DFT results

We ran an optimally tuned hybrid (PBE-based) on wurtzite-derived ZnSiN₂ and found that its tuned share of exact exchange at short range is 25.9 % and its spread of the Wannier function that it's tuned on is 1.35 Å².
We ran r²SCAN on KU2O6 [Fm-3m] and found that its volume is 16.8 Å³/atom.